{"compound": "Pt3SeS5", "space_group": "Cm", "system": "sheet, 1 layer", "method": "r2SCAN+D3(BJ)", "remark": "doubtful", "electron affinity [eV]": 4.40}
{"compound": "SrTa3O6", "space_group": "R3m", "method": "HSE12", "D(E) averaged from about 0.4 eV below to about 0.4 eV above E_F [states/eV per atom]": 0.226}
{"compound": "CrRu2(100) surface", "space_group": "C2/m, monoclinic", "system": "13.9 Å thick", "method": "HSEsol", "vacuum work function [eV]": 4.47}
{"compound": "ordered Cd0.125Zn0.875O", "space_group": "Pmm2, orthorhombic", "system": "neutral missing O atom (site 2 of 5), supercell size: 32 atoms", "method": "evGW0@PBEsol", "calculated largest energy gap near the Fermi level [eV]": 1.798, "calculated HOMO-LUMO energy gap ΔE_HL [eV]": 1.798}
{"compound": "Au5Ag(010) surface", "space_group": "Cmmm, orthorhombic", "system": "12.4 Å thick", "method": "SOGGA", "remark": "doubtful", "vacuum work function [eV]": 5.01}
{"compound": "ZrTa3Ir4Si4", "space_group": "Pm, monoclinic", "system": "neutral missing Ta atom (next to 6 Ir, 5 Si, 2 Ta and 2 Zr), supercell size: 24 atoms", "method": "hybrid DFT (HSE06)", "D(E) averaged from about 0.4 eV below to about 0.4 eV above E_F [states/eV per atom]": 0.373}
{"compound": "Y2Sc2AlN5(100) surface", "space_group": "C2/m, monoclinic", "system": "18.8 Å thick", "method": "DFT (r2SCAN)", "E_surf [J/m²]": 3.00}
{"compound": "ZrNbCo4", "space_group": "F-43m, cubic", "system": "Ta substituting for Zr, substitution level 1/4", "method": "hybrid DFT (HSE06)", "D(E) averaged from about 0.4 eV below to about 0.4 eV above E_F [states/eV per atom]": 0.501, "spin polarisation in the vicinity of the Fermi level [%]": 32.40, "net magnetic moment of the simulation cell (spin only) [μ_B]": 23.2, "maximum site-projected spin moment [μ_B]": 1.853}